Task: estimate the r2SCAN result for CuPd2Sn [I4/mmm].
Answer: heat of formation -0.39 eV/atom

Task: estimate the r2SCAN+U+rVV10 result for Br6MnPt [R-3].
Answer: heat of formation -0.60 eV/atom

Q: What does r2SCAN give for KZr3C2O2 [R-3m]?
A: The heat of formation is -1.93 eV/atom.

Task: estimate the r2SCAN result for Ca6Hg2Zn6F25 [P-1].
Answer: heat of formation -3.17 eV/atom

Q: What does r2SCAN+rVV10 give for AsGeK [R3m]?
A: The heat of formation is -0.40 eV/atom.

Task: estimate the r2SCAN+rVV10 result for Cu2TaTi2 [I4/mmm].
Answer: heat of formation -0.07 eV/atom

Task: estimate the r2SCAN result for scheelite-type rubidium pertechnetate.
Answer: heat of formation -1.85 eV/atom

Q: What does r2SCAN give for Li3Pd3InGe5 [Pbam]?
A: The heat of formation is -0.39 eV/atom.

Task: estimate the r2SCAN+rVV10 result for Ba9Ca3La4Sb12 [R3].
Answer: heat of formation -1.35 eV/atom

Task: estimate the r2SCAN+rVV10 result for Li4CdP2 [R3m].
Answer: heat of formation -0.68 eV/atom

Task: estimate the HSE06 result for KCuZrSe3 [Cmcm].
Answer: heat of formation -1.30 eV/atom

Task: estimate the r2SCAN result for Mo5Na4Nb4O27 [C2].
Answer: heat of formation -2.40 eV/atom